MACE-MPA-0+D3(BJ) (machine-learned potential) predicts that LiBaF3 (Pm-3m) (+4.5% shear strain between [110] and [001]) has an energy relative to the unstrained structure of 4.061 meV/atom and a τ of 2.248 GPa.